compound; symmetry; case; method; remark; result
CdZn3Se2Te2; Pmm2; neutral vacant zinc site (next to 4 Se), 32-atom cell, from the pure elements; DFT-PBEsol; -; formation enthalpy 2.69 eV
In6TeS2Se3; Cm; sheet, 2 layers; SG4; doubtful; EA 4.29 eV
CuCrS2; R3m; (11-20) surface, 3.5 Å film; WC; -; highest spin moment of any atom 2.908 μB
Mn2CoAl2B2; Cmmm; (1 0 0) face, 7.1 Å film; PET-OMat-S (machine-learned potential); -; surface energy per unit area 2.95 J m⁻²